monoclinic NbMoO$_{2}$F$_{6}$ (space group C2), temperature: 300; r²SCAN+U+rVV10; share of the heat-carrying phonons' scattering that is by four-phonon collisions at 300 K by the Boltzmann equation in r2SCAN+U 20.1 %; free path beyond which half of the heat is carried at 300 K by the Boltzmann equation in r2SCAN+U 9.6 nm
monoclinic Ni$_{5}$O$_{8}$ (space group C2/m); r²SCAN+U; formation energy -0.9 eV per atom